Calculated properties

SiH2(NEt2)2 adsorbed on bare Si(100), with buckled dimers (p(2×2)), molecular adsorbate, areal density 0.42 nm⁻² by r2SCAN+rVV10 (remark: partly dissociated, with a bond stretched by over 18%; at best metastable, as a reacted form is lower in r2SCAN+rVV10) → surface preparation energy (distortion to the adsorption geometry) 1.04 eV, adsorbate preparation energy 4.97 eV, interaction energy between the deformed adsorbate and the deformed surface -8.67 eV, non-local van der Waals contribution to the adsorption energy -0.73 eV
monoclinic (P21/c) ZrO2, clamped to the polar phase's (001) plane at -2% biaxial strain, in its own lowest orientation by r2SCAN+rVV10 → monoclinic angle β 97.8 °, cell volume divided by the number of cation sites 34.00 Å³, mean in-plane stress (tensile positive) -9.6 GPa
Σ3 (111)[1-10] symmetric tilt grain boundary in rock-salt HfN by RPBE (remark: not checked against measurements) → W_sep (work of separation) 4.27 J m-2
monoclinic HfO2(-111) hydroxylated to 2.3 bridged and 2.3 terminal OH groups/nm², surface Hf atom (bonded to 6 O, and to N of the adsorbate; 1.7 Å below the adsorbate-free surface's top heavy atom) beside the adsorbed product of the step O-Hf(NEtMe)3* + H2O → O-Hf(NEtMe)2(OH)* + HNEtMe (earlier: Hf(NEtMe)4 binds at O-H and loses NEtMe as HNEtMe), adsorbate coverage of 0.76 per nm² by r2SCAN ΔSCF on r2SCAN+rVV10 geometries (remark: its lab check passed, but had no case like this; the product may have lower forms; less sure for a transition metal in a compound) → Hf 4f7/2 core-level shift with respect to the substrate line 0.07 eV, initial-state component of the Hf 4f7/2 binding energy shift with respect to the substrate line 0.09 eV, final-state (screening) contribution to the Hf 4f7/2 binding energy shift from the substrate line -0.02 eV
β-Si3N4(0001) with 6.0 OH and 6.0 NH per nm², (ethylcyclopentadienyl)(pyrrolyl)ruthenium adsorbed, 1.50 nm² cell by ωB97M-V//r2SCAN+rVV10 (remark: not checked against measurements; the slab has a lower form) → adsorption energy for molecular (undissociated) adsorption, negative if favorable -1.07 eV
Ru(0001) (clean surface), reaction Ru(dmpd)2 → C14H21Ru* + H* (by C-H scission; Ru(dmpd)2 = bis(2,4-dimethylpentadienyl)ruthenium), 10 Pa gas pressure, 1.01 nm² cell by transition-state theory on optB88-vdW//r2SCAN+rVV10 (remark: r2SCAN+rVV10 missed its lab check on sticking probabilities; crowded by its periodic images; the adsorbed molecule has a nearly broken bond) → log10(k/s⁻¹) from the adsorbed state at 250 °C 12.8
indium zinc oxide (amorphous, 1 In per 2 Zn), In atom (bonded to 6 O; 3.63 Å from the defect) at an O vacancy holding two H (charge +2; as one H on metal and a hydroxyl; the missing O was bonded to 2 In and 2 Zn; nearest metals Zn at 1.9 Å, In at 2.0 Å, In at 2.3 Å, Zn at 3.0 Å and Zn at 3.5 Å) by HSE06 on r2SCAN geometries (remark: such values missed their lab check, which had only other elements; a learned potential made the glass) → quadrupole coupling constant C_Q of ¹¹⁵In -179 MHz
amorphous In-Ga-Zn oxide (In:Ga:Zn = 2:1:3), Zn atom (bonded to 4 O; 2.74 Å from the defect) at interstitial H (charge +1; as a hydroxyl; nearest metals Zn at 2.3 Å, Zn at 2.3 Å, Zn at 2.7 Å, Zn at 2.7 Å and Ga at 2.8 Å) by HSE06 on r2SCAN geometries (remark: such values missed their lab check; a learned potential made the glass) → C_Q (e²qQ/h) of ⁶⁷Zn -17.4 MHz